r2SCAN meta-GGA run on crystalline Rh3Hf in contact with a-Al2O3, with 7 interfacial O atoms per nm² (remark: a learned potential made the glass; this method failed its lab check) finished: effective work function (EWF) = 5.387 eV
r2SCAN with HSE06 band edges run on OsB2 on β-Ga2O3(100) (remark: this method failed its lab check) finished: φBn = 0.27 eV, φBp = 3.92 eV
r2SCAN+rVV10 with HSE06 band edges run on I-42d CuInS2(110) on P-4m2 AlInP2(100) [zincblende (110)] (remark: not checked against measurements) finished: valence-band edge of CuInS2 above that of AlInP2 = 0.00 eV, conduction-band edge of CuInS2 above that of AlInP2 = -1.00 eV
r2SCAN meta-GGA run on crystalline W3HfN4 in contact with a-ZrO2, with 2 interfacial O atoms per nm² (remark: a learned potential made the glass; this method failed its lab check) finished: effective work function (EWF) = 3.998 eV
r2SCAN with HSE06 band edges run on CoSi2/InAlAs2 (001) (remark: this method failed a lab check: a barrier's change between two contacts on one III–V crystal; this method failed a lab check: a barrier's change between two nitrides or other such compounds on Si or Ge) finished: φBn = 0.56 eV, φBp = 0.80 eV
r2SCAN meta-GGA run on Sn3W in contact with a-ZrO2 (remark: a learned potential made the glass; this method failed a lab check: effective work function on HfO₂) finished: effective work function (EWF) = 4.272 eV
r2SCAN meta-GGA run on Ni3Ge/β-Ga2O3 (001) finished: energy per unit interface area = 2.07 J m⁻²
r2SCAN+rVV10 run on film of Ag5SbS4 (110) on MnTe (0001) finished: work per unit area to separate the interface into two free surfaces = 1.24 J m⁻², shortest film–substrate distance = 2.51 Å, interface dipole Δ = 0.13 eV